r2SCAN-D4//ωB97X-D3(BJ) gives the dissociative (e,2e) reaction of gas-phase GeHFCl leading to neutral GeFCl and the H⁺ ion (remark: not checked against measurements) a thermochemical threshold energy at 0 K of 14.89 eV.
B2GP-PLYP-D3(BJ)//ωB97X-D3(BJ) predicts that the gas-phase dissociative electron attachment e⁻ + HfCl4(NHMe2) → HfCl4⁻ + HNMe2 (remark: not checked against measurements) has a thermochemical threshold energy at 0 K of 0.14 eV.
B2GP-PLYP-D3(BJ)//ωB97X-D3(BJ) gives the gas-phase dissociative ionization e⁻ + 1-C6H12 → CH2CHCH2CH2⁺ (rearranged) + C2H5 + 2 e⁻ (parent molecule: 1-hexene) (remark: this method's mean absolute error is over its lab check's limit) a thermochemical threshold energy at 0 K of 10.19 eV.
CCSD(T)//ωB97X-D3(BJ) predicts that H atom loss on electron ionization of gaseous HOCH<sub>2</sub>CH<sub>2</sub>OH leaving a rearranged HOCH<sub>2</sub>CH<sub>2</sub>O⁺ cation and 2 free electrons (parent molecule: ethylene glycol) has a thermochemical threshold energy at 0 K of 10.98 eV.
B2GP-PLYP-D3(BJ)//ωB97X-D3(BJ) predicts that the gas-phase ion-pair formation e⁻ + Rh(hfac)(CO)2 → Rh(hfac)(CO)⁻ + CO⁺ + e⁻ (hfac: hexafluoroacetylacetonato) (remark: not checked against measurements) has a thermochemical threshold energy at 0 K of 13.86 eV.
PBE0-D3(BJ)//ωB97X-D3(BJ) predicts that the gas-phase ion-pair formation e⁻ + IrCp(CO)(PF3) → IrCp(CO)⁺ + PF3⁻ + e⁻ (remark: not checked against measurements) has a thermochemical threshold energy at 0 K of 10.18 eV.
PBE0-D3(BJ)//ωB97X-D3(BJ) gives the gas-phase dissociative ionization e⁻ + Ru(MeCp) → Ru⁺ + MeCp + 2 e⁻ (remark: not checked against measurements; an atom's spin-orbit lowering may be too small) a thermochemical threshold energy at 0 K of 10.34 eV.
ωB97M-V//ωB97X-D3(BJ) predicts that the polar dissociation of an isolated SiBrI<sub>3</sub> molecule to SiI<sub>3</sub>⁺ and Br⁻ by electron impact (remark: not checked against measurements) has a thermochemical threshold energy at 0 K of 7.55 eV.